Computed values

LaFeBN in P4/nmm / r²SCAN / mean Bader basin volume V_Bader of La: 18.5 Å³ / mean Bader basin volume V_Bader of Fe: 12.8 Å³ / mean Bader basin volume V_Bader of B: 8.1 Å³ / mean Bader basin volume V_Bader of N: 14.1 Å³
ZrCoGa5 in P4/mmm / r²SCAN / mean Bader basin volume V_Bader of Zr: 14.5 Å³ / mean Bader basin volume V_Bader of Co: 13.3 Å³ / mean Bader basin volume V_Bader of Ga: 16.6 Å³